DFT results

crystal & symmetry & case & theory & remark & result & measured \\
\hline
Mo2S3Se & - & sheet, +1% biaxial strain in its plane & HSE06@PBE & - & calculated minimum direct energy gap 2.189 eV & - \\
SiGe & R-3m & +1.5% biaxial strain in the (0001) plane, other dimensions held & LAK & - & hole effective mass (harmonic mean over directions) 0.143 mₑ & - \\
3C-SiC & F$\bar{4}$3m, No. 216 & - & GW (G₀W₀@PBE) & - & calculated minimum direct energy gap 5.619 eV & smallest direct gap = 6.0 eV (3C, 298 K) \\
GeS2 & - & sheet, -1.5% uniaxial strain in its plane, at right angles to a shortest lattice vector & HSE06@PBE & - & calculated minimum direct energy gap 2.838 eV & - \\
cubic WO$_3$ & - & - & r2SCAN & - & θ$_D$ from the mean sound velocity 610.5 K & WO3 (phase not stated): Debye temperature = 380 K (1 to 55 K, calorimetric, heat capacity) \\
Sr2TiMnO6 & P4/mmm & +1.5% shear strain between [110] and [001] & LDA & not the ground state & magnetic moment per atom 0.3 μ_B/atom & - \\
Ga2NP & P-4m2 & -3.6% uniaxial strain along [100], other dimensions held & optB88-vdW & - & strain energy 14.70 meV/atom; σ$_{uniaxial}$ (tensile > 0) -8.489 GPa & - \\
Re$_2$MoS$_5$Se & - & 2D sheet & PBE & doubtful & ionisation energy 4.7 eV & - \\